DFT results

Co3MnPd2 (C2/m) was studied in MACE-MPA-0 (machine-learned potential), where its lowest optical phonon at the zone centre (negative if imaginary) equals 87.49 cm⁻¹.
Within N12, LaMg2O6Ta (R-3) (+3% [11-20] uniaxial strain) is found to have a volume of 13 Å³ per atom.
AlSr2Zn3 (P-6m2) ((11-20) biaxial strain, ε = +1%) was studied in PET-OMAD-S (machine-learned potential), where its volume equals 25 Å³ per atom.
Within WC, IrNi2PtW2 (P4mm) (remark: doubtful) is found to have a density of states within about 0.2 eV of the Fermi level of 0.933 states/eV per atom.